{"formula": "surface-hydroxylated anatase TiO2(001) (4.7 OH_t/nm²)", "case": "surface Ti atom (bonded to 5 O, and to S of the adsorbate; 1.6 Å below the adsorbate-free surface's top heavy atom) beside intact adsorbed MeSH, θ = 0.78 nm⁻²", "xc": "HSE06 ΔSCF on r2SCAN+rVV10 geometries", "remark": "its lab check passed, but had no case like this; the real surface's full reconstruction is left out; its calibration, in a metal, may not carry over; less sure for a transition metal in a compound", "Ti 2p3/2 binding energy (referenced to the vacuum level of the adsorbate-free surface, calibrated to one measured line) [eV]": 463.56}